Calculated properties

a-Al2O3 slab with 7.2 surface OH per nm², methoxo(methyl)bis(methylcyclopentadienyl)hafnium adsorbed, surface cell area 2.22 nm²
functional: optB88-vdW//r2SCAN+rVV10
remark: not checked against measurements; includes a rearrangement of the surface; one patch of a glass that a learned potential made; the slab has a lower form
molecular ΔE_ads (negative for binding): -1.53 eV